Calculated properties

| Formula | Space group | System | Method | Remark | Result |
|---|---|---|---|---|---|
| Sn2GeTa4O13 | No. 1 | temperature: 300 | r2SCAN | - | Tr(κ_L)/3 of the isotopically pure material at 300 K (BTE, r2SCAN functional) 2.31 W/m-K; 4ph scattering rate Γ_4ph normalised by the total rate for heat-carrying modes at 300 K (BTE with r2SCAN force constants) 8.1 %; phonon mean-free-path at a normalised accumulated thermal conductivity of 0.5 at 300 K (Peierls–Boltzmann equation, r²SCAN) 32.8 nm |
| W2Se3S | No. 160 | temperature: 300 | r²SCAN+rVV10 | - | Tr(κ_L)/3 of the isotopically pure material at 300 K (BTE, r2SCAN functional) 56.84 W/m-K; 4ph scattering rate Γ_4ph normalised by the total rate for heat-carrying modes at 300 K (BTE with r2SCAN force constants) 2.9 %; phonon mean-free-path at a normalised accumulated thermal conductivity of 0.5 at 300 K (Peierls–Boltzmann equation, r²SCAN) 216.3 nm |
| Au7InGa3Rh3O14 | P63 | temperature: 300, grain: 50 | r2SCAN | - | Tr(κ_L)/3 of the isotopically pure material at 300 K (BTE, r2SCAN functional) 13.50 W/m-K; 4ph scattering rate Γ_4ph normalised by the total rate for heat-carrying modes at 300 K (BTE with r2SCAN force constants) 12.1 %; phonon mean-free-path at a normalised accumulated thermal conductivity of 0.5 at 300 K (Peierls–Boltzmann equation, r²SCAN) 151.8 nm |
| ScAl2V8(BO3)11 | R32 | temperature: 300 | r2SCAN | without scattering by spins | Tr(κ_L)/3 of the isotopically pure material at 300 K (BTE, r2SCAN functional) 17.32 W/m-K |
| Ba3Ta6Si4O26 | No. 189 | temperature: 300 | r2SCAN | - | Tr(κ_L)/3 of the isotopically pure material at 300 K (BTE, r2SCAN functional) 3.58 W/m-K; 4ph scattering rate Γ_4ph normalised by the total rate for heat-carrying modes at 300 K (BTE with r2SCAN force constants) 8.7 %; phonon mean-free-path at a normalised accumulated thermal conductivity of 0.5 at 300 K (Peierls–Boltzmann equation, r²SCAN) 31.3 nm |
| CaTa2O6 | P42/mnm | temperature: 300, grain: 20 | r2SCAN | - | Tr(κ_L)/3 of the isotopically pure material at 300 K (BTE, r2SCAN functional) 5.97 W/m-K; 4ph scattering rate Γ_4ph normalised by the total rate for heat-carrying modes at 300 K (BTE with r2SCAN force constants) 14.8 %; phonon mean-free-path at a normalised accumulated thermal conductivity of 0.5 at 300 K (Peierls–Boltzmann equation, r²SCAN) 18.3 nm |
| Cs4Cd2GeSiTe8 | No. 29 | temperature: 300 | r²SCAN+rVV10 | - | Tr(κ_L)/3 of the isotopically pure material at 300 K (BTE, r2SCAN functional) 0.23 W/m-K; 4ph scattering rate Γ_4ph normalised by the total rate for heat-carrying modes at 300 K (BTE with r2SCAN force constants) 22.0 %; phonon mean-free-path at a normalised accumulated thermal conductivity of 0.5 at 300 K (Peierls–Boltzmann equation, r²SCAN) 7.9 nm |
| Mg3Zn3Mn2Mo7ON14 | No. 156 | - | r2SCAN | without scattering by spins | Tr(κ_L)/3 of the isotopically pure material at 300 K (BTE, r2SCAN functional) 20.96 W/m-K |
| RbKHfTaON3 | No. 61 | temperature: 300 | r2SCAN | - | Tr(κ_L)/3 of the isotopically pure material at 300 K (BTE, r2SCAN functional) 0.97 W/m-K; 4ph scattering rate Γ_4ph normalised by the total rate for heat-carrying modes at 300 K (BTE with r2SCAN force constants) 30.6 %; phonon mean-free-path at a normalised accumulated thermal conductivity of 0.5 at 300 K (Peierls–Boltzmann equation, r²SCAN) 3.5 nm |
| CdBe4Te5 | No. 119 | temperature: 300 | r²SCAN+rVV10 | - | Tr(κ_L)/3 of the isotopically pure material at 300 K (BTE, r2SCAN functional) 11.69 W/m-K; 4ph scattering rate Γ_4ph normalised by the total rate for heat-carrying modes at 300 K (BTE with r2SCAN force constants) 11.8 %; phonon mean-free-path at a normalised accumulated thermal conductivity of 0.5 at 300 K (Peierls–Boltzmann equation, r²SCAN) 51.3 nm |
| TmY2O3BrCl2 | No. 164 | temperature: 300 | r²SCAN+D4 | - | Tr(κ_L)/3 of the isotopically pure material at 300 K (BTE, r2SCAN functional) 11.85 W/m-K; 4ph scattering rate Γ_4ph normalised by the total rate for heat-carrying modes at 300 K (BTE with r2SCAN force constants) 5.0 %; phonon mean-free-path at a normalised accumulated thermal conductivity of 0.5 at 300 K (Peierls–Boltzmann equation, r²SCAN) 40.1 nm |
| PtSnO4 | No. 62 | temperature: 300 | r2SCAN | - | Tr(κ_L)/3 of the isotopically pure material at 300 K (BTE, r2SCAN functional) 30.84 W/m-K; 4ph scattering rate Γ_4ph normalised by the total rate for heat-carrying modes at 300 K (BTE with r2SCAN force constants) 4.0 %; phonon mean-free-path at a normalised accumulated thermal conductivity of 0.5 at 300 K (Peierls–Boltzmann equation, r²SCAN) 74.8 nm |